HSE run on Ni4Cu3 [I4/mmm, tetragonal], ε_biax = +1.5% in the (001) plane, all other strains zero finished: magnetic moment per atom = 0.42 μB per atom
GAM run on RuNi3Pt2 [P3m1, trigonal], constrained to the RuNi3Cu2 lattice finished: magnetic moment per atom = 0.32 μB per atom
MVS run on VZrPt2S8 [P3m1] finished: magnetic moment per atom = 0.09 μB per atom
PBE+U run on Co3Ni9O16 [P-4m2, tetragonal] finished: magnetic moment per atom = 0.11 μB per atom
GGA-PBEsol run on Rh2Pd7 [Fmmm, orthorhombic] (remark: doubtful) finished: magnetic moment per atom = 0.29 μB per atom
GGA-PBEsol run on L12 trinickel aluminide, under biaxial strain of -2% in the (001) plane finished: magnetic moment per atom = 0.15 μB per atom [measured: unstrained Ni3Al (Pm-3m): saturation moment per atom 0.0563 μB (magnetization measurement)]
GGA-PBEsol run on CoPd5 [Amm2, orthorhombic] finished: magnetic moment per atom = 0.65 μB per atom
TPSS run on NbFeIrNi [Pmmm, orthorhombic], under biaxial strain of -4.5% in the (001) plane finished: magnetic moment per atom = 0.36 μB per atom
GGA-PBEsol run on MnRh2Ga [Fm-3m, cubic], moments aligned in the same direction finished: magnetic moment per atom = 1.03 μB per atom
BEEF-vdW run on Cr4Al2SiC [P-6m2, hexagonal] finished: magnetic moment per atom = 0.28 μB per atom
GGA-PBEsol run on ScVB2O6 [R-3] finished: magnetic moment per atom = 0.20 μB per atom
HSE run on chromium tritelluride [P2_1/m, monoclinic] finished: magnetic moment per atom = 0.50 μB per atom